r²SCAN+rVV10 predicts that the 151Eu Mössbauer resonance in SrEuH2I2 (space group P4mm) has a Eu Mössbauer shift δ (w.r.t. EuF3) of -12.9 mm/s, a Eu quadrupole coupling constant of 10.78 mm/s, a V_zz at the Eu nucleus of 8.58 ×10²¹ V/m² and an EFG asymmetry parameter η at the Eu site of 0.00.
r²SCAN gives Ta14WFe (space group Cmmm) an average volume per atom of 17.5 Å³ per atom.
r²SCAN+rVV10 gives Ta2CSe2 (space group R-3m) (remark: metallic, and in good metals electrons carry most of the heat) a bulk modulus divided by modulus of rigidity of 1.70, a speed of longitudinal sound waves of 3.50 km s⁻¹, a transverse elastic wave velocity v_t of 2.01 km s⁻¹, a Debye-averaged speed of sound of 2.23 km s⁻¹, a Debye temperature of 257 K and an amorphous limit of the lattice thermal conductivity of 0.62 W/(m·K).
r²SCAN gives CsCmO3 (space group Pm-3m) a mean interband ε″ (800–2500 nm) of 14.
r²SCAN+rVV10 gives Sr2Rh3AuBi4 (space group P-4m2) an interband imaginary permittivity ε″ at 3 eV of 7.3 and an interband imaginary permittivity ε″ at 5 eV of 7.6.
r²SCAN predicts that In2Ta2NbSe6 (space group R32) has an absolute value of the nuclear quadrupole coupling constant of tantalum of 650 MHz, a highest Ta NQR frequency of 139 MHz, a V_zz at the Nb nucleus of -4.06 ×10²¹ V/m², an EFG asymmetry parameter η at the Nb site of 0.00, an absolute value of the nuclear quadrupole coupling constant of niobium of 31.4 MHz and a highest Nb NQR frequency of 5.23 MHz.
HSE06 predicts that K3LuV2O8 (space group P21/m) has a theoretical band-gap energy of 5.17 eV.
HSE06 gives LiTlNpSe3 (space group Cmcm) a theoretical band-gap energy of 1.50 eV.
r²SCAN gives BiPtAlO6 (space group P-31c) a reflectance at 450 nm of 17 %, a reflectance at 550 nm of 17 %, a reflectance at 633 nm of 18 % and a reflectance at 650 nm of 19 %.
r²SCAN+U gives RbNa2TiF6 (space group Pnnm) an average volume of rubidium atoms by Bader partitioning of 26.0 Å^3, an average volume of sodium atoms by Bader partitioning of 8.7 Å^3, an average volume of titanium atoms by Bader partitioning of 8.0 Å^3 and an average volume of fluorine atoms by Bader partitioning of 16.3 Å^3.
r²SCAN+rVV10 gives NaSn2Cl5 (space group Pnnm) a formation energy per atom of -1.46 eV atom⁻¹.
r²SCAN+rVV10 gives SrLa5Se6 (space group C2/m) a plasma energy of 3.96 eV, a root mean square (RMS) electron velocity on the Fermi surface of 5.77 ×10⁵ m/s, a ρλ of 19.0 ×10⁻¹⁶ Ω m², a smallest intraband plasma frequency of 3.74 eV, a maximum plasma energy ħω_p of 4.21 eV and a resistivity–mean free path product along the best axis of 17.1 ×10⁻¹⁶ Ω m².
r²SCAN gives ordered HfIn0.8Al0.2 (space group P4/mmm) a plasma energy of 4.78 eV, a root mean square (RMS) electron velocity on the Fermi surface of 5.80 ×10⁵ m/s, a ρλ of 13.1 ×10⁻¹⁶ Ω m², a smallest intraband plasma frequency of 2.58 eV, a maximum plasma energy ħω_p of 5.56 eV and a resistivity–mean free path product along the best axis of 9.61 ×10⁻¹⁶ Ω m².
r²SCAN+rVV10 predicts that rocksalt YSb (space group Fm-3m) has a mean atoms-in-molecules (AIM) charge on Y of 1.74 e and a mean atoms-in-molecules (AIM) charge on Sb of -1.74 e.
r²SCAN predicts that CaCu4As2 (space group R-3m) has a reflectance at 450 nm of 43 %, a reflectance at 550 nm of 50 %, a reflectance at 633 nm of 50 % and a reflectance at 650 nm of 50 %.
r²SCAN gives HfRh2P2 (space group P-3m1) a Fermi-level density of states of 0.40 per eV per atom.
r²SCAN+U shifted to the HSE06 gap predicts that Ba3NiSb2O9 (space group P63/mmc) has an index of refraction at 589 nm for light polarized perpendicular to the c-axis of 1.99 and a refractive index n_c at 589 nm of 2.00.
r²SCAN+U+rVV10 predicts that TlFe2Cl6 (space group C2) has an average volume of thallium atoms by Bader partitioning of 32.7 Å^3, an average volume of iron atoms by Bader partitioning of 12.5 Å^3 and an average volume of chlorine atoms by Bader partitioning of 32.9 Å^3.
r²SCAN gives CdB3O3(OH)5·H2O (space group P-1) a bandgap (r2SCAN, SOC not included) of 5.14 eV.
r²SCAN+rVV10 predicts that FrCeCuS3 (space group Cmcm) has a m*_h,a of 1.2 mₑ, a m_h* (∥ b) of 2.4 mₑ and a hole effective mass along the c axis of 3.9 mₑ.
r²SCAN predicts that CaAs2 (space group Pnma) has a real part of the dielectric constant at a wavelength of 633 nm of 13 and an ε_2 at 633 nm of 9.6.
r²SCAN gives Sc6Sn2O (space group P-3m1) a V_zz at the Sc nucleus of -1.77 ×10²¹ V/m², an EFG asymmetry parameter η at the Sc site of 0.72, an absolute value of the nuclear quadrupole coupling constant of scandium of 9.41 MHz, a highest Sc NQR frequency of 1.90 MHz, a V_zz at the Sn nucleus of 1.43 ×10²¹ V/m² and an EFG asymmetry parameter η at the Sn site of 0.00.
r²SCAN+rVV10 gives Te3SeO8 (space group P-1) a shear modulus of 21.1 GPa, an elastic modulus of 54.6 GPa, a ν of 0.29, a volumetric mass density of 5.60 g/cc, an inverse volume compressibility of 43.0 GPa and a universal anisotropy factor A_U of 1.3.
r²SCAN gives the 121Sb Mössbauer spectrum of Ba3ZnSb2O9 (space group P63/mmc) a Sb Mössbauer shift δ (w.r.t. InSb) of 7.59 mm/s, a Sb quadrupole coupling constant of -0.77 mm/s, a V_zz at the Sb nucleus of 1.76 ×10²¹ V/m² and an EFG asymmetry parameter η at the Sb site of 0.00.
r²SCAN predicts that KTl3(SeO3)2 (space group P-3m1) has a convex hull distance ΔE_hull of 16 meV atom⁻¹, a cohesive energy of 3.51 eV atom⁻¹, a volumetric mass density of 6.20 g/cc and a formation energy E_f calculated with spin–orbit coupling (SOC) of -1.026 eV atom⁻¹.
r²SCAN+rVV10 predicts that Ra2Te3 (space group P-1) has a nearest-neighbour Te–Te distance of 3.08 Å and a nearest-neighbour bond length d(Ra–Te) of 3.54 Å.
r²SCAN gives Y2Pd2Sn (space group Cmmm) an interband imaginary permittivity ε″ at 0.5 eV of 45, an interband imaginary permittivity ε″ at 0.75 eV of 31, an interband imaginary permittivity ε″ at 1 eV of 24, an interband imaginary permittivity ε″ at 1.25 eV of 19, an interband imaginary permittivity ε″ at 1.5 eV of 19 and an interband imaginary permittivity ε″ at 2 eV of 15.
r²SCAN predicts that PtAu2Ga6 (space group Immm) has an unscreened plasma energy of the conduction electrons of 7.44 eV, a smallest principal Drude plasma energy ħω_p of 7.31 eV, a lowest plasmon frequency of 14.85 eV, a −ε′/ε″ (633 nm) of 0.85, a solar absorptance α_s (opaque) of 26 % and a daylight transmittance of a 10 nm film of 31 %.
r²SCAN predicts that SrMn3Al9 (space group C2/m) has an average volume per atom of 16.6 Å³ per atom.
r²SCAN+rVV10 predicts that C6H4N2O2S3 (space group P21/c) has a nearest-neighbour bond length d(C–H) of 1.08 Å, a nearest-neighbour bond length d(C–N) of 1.31 Å, a nearest-neighbour bond length d(O–S) of 1.44 Å and a nearest-neighbour bond length d(C–S) of 1.70 Å.
r²SCAN predicts that RbAlTiO4 (space group Pna21) has an electron occupation of the 2p subshell per oxygen atom of 5.1 and an oxygen 2p band centre (filled states only, valence band top at zero) of -1.66 eV.
r²SCAN+rVV10 predicts that KAgYBr6 (space group C2) has a formation energy per atom of -1.46 eV atom⁻¹.